With optB88-vdW, we obtain for RuN2 (space group Pnnm, No. 58) (P = 9 GPa) a density of states within about 0.2 eV of the Fermi level of 0.404 states/eV per atom.
With WC, we obtain for InFe2Ge (space group Fm-3m, No. 225) (remark: not the ground state) a net magnetic moment of 0.7 μB/atom.